Computed values

Crystal	Space group	Functional	Volume [Å³ per atom]
HfAuCuZn	F-43m, No. 216	GGA-PBEsol	15.7
Sr$_{2}$La$_{4}$Sn$_{3}$O$_{2}$	I4/mmm, No. 139	r²SCAN	30.1
CdHg$_{3}$STe$_{3}$	Pmm2, No. 25	GGA-PBEsol	32.0
Ti$_{3}$Pd$_{2}$	P4/mmm, No. 123	GGA-PBEsol	15.3
Cs$_{2}$AgPbBrCl$_{5}$	I4, No. 79	SevenNet-0 (machine-learned potential)	33.5
YRu2CP	Cmcm	r²SCAN	14.6
BaCaTe$_{4}$	P4/nbm, No. 125	PET-MAD-S 1.6 (machine-learned potential)	35.3
BaBiS$_{2}$F	P4/nmm, No. 129	HSE	24.8
NbPo$_{2}$H	R3m, No. 160	PET-MAD-S 1.6+D3(BJ) (machine-learned potential)	21.3
Hf$_{4}$AlGaS	P-1, No. 2	r²SCAN	18.8
BaTiNiAs$_{2}$	I-4m2, No. 119	r²SCAN	21.8
La5GaSe4	I4/m	r²SCAN	29.2
Rb$_{2}$HgGeSe$_{4}$	I-42m, No. 121	PET-OMat-S (machine-learned potential)	31.7
Rh$_{3}$In	I4/mmm, No. 139	GGA-PBEsol	14.8
Ni3Cu4	C2/m	PET-OMat-S (machine-learned potential)	11.5
Co$_{2}$Pd$_{6}$Ni	Fmmm, No. 69	MACE-MPA-0 (machine-learned potential)	14.1